Computed values

Crystal & Space group & Functional & Remark & Result \\
\hline
spinel Lu$_2$MgSe$_4$ & - & HSE06 & - & calculated E$_g$^dir 2.27 eV; calculated SOC-corrected band gap 2.10 eV \\
triclinic RuSi$_8$As$_8$S$_7$ & P1 & HSE06 & - & calculated E$_g$^dir 1.61 eV \\
rhombohedral HoOF & - & HSE06 & 4f levels left out & calculated E$_g$^dir 6.75 eV; calculated SOC-corrected band gap 6.72 eV \\
Ba2AgO3 & Immm & r2SCAN & - & calculated E$_g$^dir 0.27 eV \\